Calculated properties

crystal; symmetry; system; functional; TC^MFA (total-energy mapping) [K]
spinel CoFe2O4; Fd-3m, cubic; transition: Curie; r²SCAN+U fit to orders, mean field; 373